{"compound": "Sr2Ir3AgGe4", "space_group": "C222", "method": "MS-B86bl", "density of states within about 0.4 eV of the Fermi energy [states/eV per atom]": 0.574}
{"compound": "Ti3InS6", "space_group": "P-3m1", "system": "neutral S vacancy (site 2 of 3), 30-atom cell", "method": "MS-PBEl", "density of states within about 0.4 eV of the Fermi energy [states/eV per atom]": 0.510}
{"compound": "La2Pd3Ga4Sn", "space_group": "No. 115", "system": "neutral gallium self-interstitial, 30-atom supercell", "method": "HSE03", "density of states within about 0.4 eV of the Fermi energy [states/eV per atom]": 0.381}
{"compound": "D022 TaAl3", "space_group": "I4/mmm", "method": "r2SCAN-L", "density of states within about 0.4 eV of the Fermi energy [states/eV per atom]": 0.174}
{"compound": "Zr3MoRu2Si3", "space_group": "No. 38", "method": "rSCAN", "density of states within about 0.4 eV of the Fermi energy [states/eV per atom]": 0.347}
{"compound": "Cu11Sb3", "space_group": "No. 6", "system": "neutral antimony antisite on the copper site (site 1 of 11), 28-atom supercell", "method": "vdW-DF2", "density of states within about 0.4 eV of the Fermi energy [states/eV per atom]": 0.239}
{"compound": "Rh2CoAl4", "space_group": "P4/mmm", "system": "Ag substituting for Rh (site 1 of 2), 1 in 8", "method": "DFT (PBEsol)", "density of states within about 0.4 eV of the Fermi energy [states/eV per atom]": 0.505}
{"compound": "B2 VRu", "space_group": "Pm-3m", "system": "Ca substituting for V, 12.5% Ca", "method": "DFT (PBEsol)", "density of states within about 0.4 eV of the Fermi energy [states/eV per atom]": 1.250, "spin polarisation of the electronic states near the Fermi level [%]": 18.48, "net μ_spin per cell [μ_B]": 2.47, "highest spin magnetic moment among all atomic sites [μ_B]": 0.493}
{"compound": "CaPtPdAl2", "space_group": "No. 129", "system": "neutral aluminum antisite on the platinum site, 40-atom supercell", "method": "OFR2", "density of states within about 0.4 eV of the Fermi energy [states/eV per atom]": 0.472}
{"compound": "Pt7In", "space_group": "No. 225", "system": "gallium at the indium position, 1/8 substitution", "method": "DFT (PBEsol)", "density of states within about 0.4 eV of the Fermi energy [states/eV per atom]": 1.146}
{"compound": "Sn4S6SeTe", "space_group": "No. 156", "system": "antimony at the tin position (site 4 of 4), 1/16 substitution", "method": "r2SCAN+D3(BJ)-ATM", "density of states within about 0.4 eV of the Fermi energy [states/eV per atom]": 0.144}
{"compound": "Cu2Sb-type MnAlGe", "system": "nickel at the aluminum position, 1/8 substitution", "method": "HISS", "density of states within about 0.4 eV of the Fermi energy [states/eV per atom]": 0.250, "spin polarisation of the electronic states near the Fermi level [%]": -10.30, "net μ_spin per cell [μ_B]": 30.42, "highest spin magnetic moment among all atomic sites [μ_B]": 4.024}
{"compound": "V3MnGa2C2", "space_group": "P3m1", "system": "Pb substituting for Ga (next to 6 Ga and 6 V), 12.5% Pb", "method": "r2SCAN meta-GGA", "density of states within about 0.4 eV of the Fermi energy [states/eV per atom]": 0.496, "spin polarisation of the electronic states near the Fermi level [%]": -13.63, "net μ_spin per cell [μ_B]": 10.02, "highest spin magnetic moment among all atomic sites [μ_B]": 2.576}
{"compound": "TaW5Mo2", "space_group": "No. 55", "method": "TM", "density of states within about 0.4 eV of the Fermi energy [states/eV per atom]": 0.442}
{"compound": "La2Pd6BSn", "space_group": "C2/m", "system": "neutral La interstitial, 30-atom cell", "method": "HSE06 hybrid DFT", "density of states within about 0.4 eV of the Fermi energy [states/eV per atom]": 0.335}
{"compound": "Ti5NbCN5", "space_group": "No. 156", "system": "neutral carbon self-interstitial, 48-atom supercell", "method": "HSE06 hybrid DFT", "density of states within about 0.4 eV of the Fermi energy [states/eV per atom]": 0.298}
{"compound": "Mg4Ag2Cu", "space_group": "No. 166", "system": "aluminum at the magnesium position (11-fold site), 1/16 substitution", "method": "MS1", "density of states within about 0.4 eV of the Fermi energy [states/eV per atom]": 0.315}
{"compound": "La5Co2Te", "space_group": "No. 69", "system": "selenium at the tellurium position, 1/4 substitution", "method": "r2SCAN meta-GGA", "remark": "doubtful: this method may have relaxed the cell to another structure than the given one", "density of states within about 0.4 eV of the Fermi energy [states/eV per atom]": 0.960}
{"compound": "Co5NiSe8", "space_group": "No. 119", "system": "neutral interstitial oxygen atom, 28-atom supercell", "method": "WC", "density of states within about 0.4 eV of the Fermi energy [states/eV per atom]": 0.698}
{"compound": "Sr4Mg3Al", "space_group": "No. 123", "system": "neutral magnesium antisite on the strontium site (8-fold site), 32-atom supercell", "method": "BEEF-vdW", "density of states within about 0.4 eV of the Fermi energy [states/eV per atom]": 0.809}
{"compound": "Ca3Cu4", "space_group": "R-3", "system": "neutral C interstitial, 28-atom cell", "method": "rev-vdW-DF2", "density of states within about 0.4 eV of the Fermi energy [states/eV per atom]": 0.475}
{"compound": "Cr23C6", "space_group": "No. 225", "system": "sulfur at the carbon position, 1/6 substitution", "method": "HISS", "density of states within about 0.4 eV of the Fermi energy [states/eV per atom]": 0.448}
{"compound": "Ti2MoBi", "space_group": "No. 123", "system": "tantalum at the titanium position, 1/16 substitution", "method": "HSE06 hybrid DFT", "density of states within about 0.4 eV of the Fermi energy [states/eV per atom]": 0.479}
{"compound": "NbAuAl", "space_group": "No. 187", "system": "neutral niobium vacancy defect, 36-atom supercell", "method": "r2SCAN+D3(BJ)+SOC", "density of states within about 0.4 eV of the Fermi energy [states/eV per atom]": 0.540}
{"compound": "Hf5Te4", "space_group": "No. 87", "system": "rhenium at the hafnium position (12-fold site), 1/15 substitution", "method": "AM05", "density of states within about 0.4 eV of the Fermi energy [states/eV per atom]": 0.586}
{"compound": "V8Al", "space_group": "No. 12", "method": "GAM", "density of states within about 0.4 eV of the Fermi energy [states/eV per atom]": 1.393}
{"compound": "1T-PtSe2", "system": "rhenium at the platinum position, 1/9 substitution", "method": "r2SCAN+rVV10", "density of states within about 0.4 eV of the Fermi energy [states/eV per atom]": 0.201, "spin polarisation of the electronic states near the Fermi level [%]": -26.98, "net μ_spin per cell [μ_B]": 2.946}
{"compound": "Zr3Ni4Si2", "space_group": "P31m", "system": "neutral Ni vacancy (12-fold site), 27-atom cell", "method": "HSE06 hybrid DFT", "density of states within about 0.4 eV of the Fermi energy [states/eV per atom]": 0.547}
{"compound": "Ta3B2", "space_group": "No. 127", "system": "sulfur at the boron position, 1/12 substitution", "method": "HSE06 hybrid DFT", "density of states within about 0.4 eV of the Fermi energy [states/eV per atom]": 0.195}
{"compound": "TaNbSi2P2", "space_group": "No. 99", "system": "carbon at the phosphorus position (next to 4 Nb, 4 P and 1 Ta), 1/16 substitution", "method": "TM", "density of states within about 0.4 eV of the Fermi energy [states/eV per atom]": 0.238}
{"compound": "Sc2SbBi", "space_group": "No. 57", "method": "HSE12s", "density of states within about 0.4 eV of the Fermi energy [states/eV per atom]": 0.169}
{"compound": "La3ZnO", "space_group": "No. 74", "system": "neutral oxygen vacancy defect, 30-atom supercell", "method": "r2SCAN meta-GGA", "density of states within about 0.4 eV of the Fermi energy [states/eV per atom]": 0.771}